Computed values

PBE0-D3(BJ) predicts that the gas-phase reaction Mn(triaz)2 → Mn(triaz) + triaz (triaz: 1,3-diisopropyltriazenido) has an interatomic distance from manganese to the nitrogen atom of the leaving ligand in the reactant of 2.100 Å, a Wiberg-Mayer bond order to the leaving group (total) of 0.67, a net Bader charge on the leaving group in the reactant of -0.70 e and a De (frozen fragment geometries) of 407 kJ mol⁻¹.

harmonic transition-state theory on RPBE//rev-vdW-DF2 predicts that CH3CHCH* → CH3CCH* + H* on Mo(110) (remark: no saddle, as the path falls straight to the products) has a log10 of the backward rate constant in site⁻¹ s⁻¹ at 300 °C and unit coverages of 2.7.

PBEsol ΔSCF on r2SCAN+rVV10 geometries predicts that a surface Si atom (bonded to 3 Si, and to Mo of the adsorbate; level with the adsorbate-free surface's top heavy atom) beside the adsorbed product of the step Si-H* + MoO2Cl2 → Si-MoO2Cl* + HCl on H–Si(111) (one Si–H bond per top-layer atom) (adsorption density 0.87 nm⁻²) (remark: its lab check passed, but had no case like this; the product may have lower forms) has an EB(Si 2p3/2) (adsorbate-free surface E_vac = 0, calibrated to one experimental line) of 104.14 eV and a Si 2p3/2 chemical shift referenced to the substrate's own Si 2p3/2 line of 0.01 eV.

PBE0-D3(BJ)//ωB97X-D3(BJ) gives the WCl4⁻ + O dissociation channel of electron attachment to an isolated WOCl4 molecule (remark: not checked against measurements) a thermodynamic threshold (T = 0 K) of 3.81 eV.

DFT-PBEsol gives a single Cu adatom on Ru(0001) with Mo in a quarter of its top layer (remark: the same calculation in r2SCAN+rVV10 missed its lab check on metal adatoms; the added element's arrangement is assumed) an adsorption energy relative to the free atom (negative = bound) of -3.731 eV.

RPBE//rev-vdW-DF2 gives the conversion of NH3* + O* to NH2* + OH* on the Si termination of C49-TiSi2(021) (cell axes a < c < b) an activation energy Ea (reference: reactants adsorbed separately) of 0.27 eV.

ωB97M-V//r2SCAN+rVV10 predicts that GaMe3 adsorbed on β-Si3N4(0001) with 6.0 NH2 and 6.0 NH per nm² (molecular adsorption, coverage 0.67 nm⁻²) (remark: not checked against measurements) has a ΔE_ads (negative means binding) of -1.06 eV.

DD-r2SCAN + one-dimensional multiphonon theory with HSE06 coupling gives the Ir(i) defect in monoclinic HfO2 (P2_1/c) (spin-polarized, total moment 0 μB at charge state +1 and 1 μB at charge state 0) (remark: one charge is never the lowest (negative U); the carrier changes its orbital on the way; from an extrapolated curve; near or past the s-wave limit, so it only shows fast capture; such values missed their lab check badly, and real capture can be far faster) a direct NMP electron capture cross section, 300 K, charge state +1 of 1.9e-13 cm².

r2SCAN + transition-state theory with r2SCAN vibrations gives the Si vacancy on Si-terminated CsCl-type OsSi(111) (ideal cut, lowest-energy termination) (remark: this method missed its lab check on pure metals' adatoms; this ideal face wouldn't be stable in equilibrium; uses lower magnetic states in which it wasn't relaxed) a log10 of the defect diffusivity in cm²/s at 300 °C of -4.5, a log10 surface mass diffusivity δD [cm³/s], stoichiometric crystal, 100 °C of -40.5, a log10 surface mass diffusivity δD [cm³/s], stoichiometric crystal, 300 °C of -29.6 and a log10 surface mass diffusivity δD [cm³/s], stoichiometric crystal, 400 °C of -26.6.

ωB97M-V//ωB97X-D3(BJ) predicts that the gas-phase dissociative ionization e⁻ + HfCp2(OH)2 → HfCp(OH)2 + Cp⁺ + 2 e⁻ (remark: not checked against measurements) has a thermodynamic threshold (T = 0 K) of 12.05 eV.

DFT-r2SCAN predicts that oxygen vacancy occupied by one hydrogen atom in low-density amorphous InGaZnO4 (ρ = 5.24 g/cm³) (charge -1, H coordinated to Ga at 1.57 Å, nearest-neighbour O of H at 2.70 Å) (remark: a learned potential made the glass; this method's wavenumbers just missed their lab check) has a harmonic ν_max of H of 1860 cm^-1 and a Bader charge on H of -0.45 e.

rev-vdW-DF2//r2SCAN+rVV10 predicts that the reaction SiH4(g) + H* → SiH3* + H2(g) (exchange with a surface group; the molecule's H atom bonds to the surface group's H atom, and the rest of the molecule stays on the surface) at a surface N atom on H-covered GaN(000-1) surface (three-quarters of the surface atoms H-terminated, A = 1.05 nm² per cell) (remark: not checked against measurements) has a reactant adsorption energy (negative if bound) of -0.33 eV, a reaction energy from separated reactants to separated products of -0.26 eV, a reaction energy ΔE, separated reactants → adsorbed products (before desorption) of -0.36 eV and an energy needed to release the adsorbed product into the gas phase of 0.10 eV.

rev-vdW-DF2 gives the reaction Si2H6* → SiH3SiH2* + H* on Cu(111) (remark: it probably has a faster way to split) a stretched Si-H bond length in the TS geometry (bond breaking) of 2.06 Å, a magnitude of the TS imaginary frequency with the slab atoms held fixed of 533 cm^-1, a net adsorbate charge at the transition state from Bader analysis of -0.02 e and a ZPE correction to Ea,fwd of -0.09 eV.

rev-vdW-DF2 gives the reaction Co(tmeda)Cl2* + H* → Co(tmeda)Cl* + HCl* on Co/Si-terminated CoSi(100) (tmeda: tetramethylethylenediamine) (remark: this method puts whole depositions too far uphill) a reaction energy with each species adsorbed separately of 1.15 eV.

HSE06-D3//r2SCAN+rVV10 predicts that atomic F adsorbed on amorphous SiO2 with 4.1 F per nm² (coverage 0.69 per nm²) (remark: not checked against measurements; one small patch, and a learned potential made the glass; the surface is metastable, as it has a lower form; a bond of the surface opens) has a ΔE_ads (negative means binding) of -1.44 eV and an adsorption energy E_ads, with ½ E(F2) as the adsorbate reference of -0.67 eV.

rev-vdW-DF2 gives H2 adsorbed on Al-terminated θ-CuAl2(001) precovered with 15.7 Al per nm² (1.46 nm² surface supercell) (remark: a stray imaginary mode, so a lower structure may lie near) a net atoms-in-molecules (AIM) charge of the adsorbate of -0.02 e, a ΔΦ_ads of -0.01 eV and an upper end of the adsorbate's harmonic vibrational spectrum of 4266 cm^-1.